Formula  Space group  Functional  Remark  Enthalpy of mixing ΔH$_{mix}$ from the I4/mmm end members NiSn$_{4}$ and NiPb$_{4}$ [meV atom⁻¹]
PbSn$_{3}$Ni  C222$_{1}$, orthorhombic  rev-vdW-DF2  doubtful: it includes the strain energy of another functional's geometry  9.170
NiSn2Pb2  Immm  rev-vdW-DF2  doubtful: it includes the strain energy of another functional's geometry  -0.370
Pb$_{7}$SnNi$_{2}$  C2, monoclinic  rev-vdW-DF2  doubtful: it includes the strain energy of another functional's geometry  2.114